B3LYP-D4/C-PCM predicts that the second intermediate in Mo–O bond cleavage of MoO2(OH)-OMoO2OH (MoO3 cluster model) by H3PO4 in water (2 further explicit waters, etchant at 1 mol/L, a path on which the metal first binds the new group; at this point: with the bond whole and a new group other than water on the metal) has a Mo–O_LG distance (LG: leaving group) of 2.107 Å. ωB97X-D3(BJ) predicts that the product complex of the gas-phase ligand exchange MoO2(acac)2 + SiH2I2 → MoO2(acac)I + SiH2IOC(CH3)(CHC(CH3)(O)) (singlet; acac: acetylacetonate) has a Mo–O distance (bond broken in the reaction) of 4.33 Å, a Mayer bond order of the Mo–O bond broken in the reaction of 0.00, a Si–I distance (bond broken in the reaction) of 6.58 Å, a Mayer bond order of the Si–I bond broken in the reaction of 0.00, a Mo–I distance (bond formed in the reaction) of 2.66 Å and a molybdenum-iodine bond order from Mayer analysis for the bond that the reaction forms of 1.07.